Computed values

We ran r2SCAN meta-GGA on tetragonal Cl1 Gd1 O4 Sb2 (P4/mmm) and found that its formation energy is -2.21 eV/atom.
When tetragonal GdAu2Si2 (gadolinium gold silicide) (P4/nmm) is calculated with r2SCAN meta-GGA, the formation energy is -0.55 eV/atom.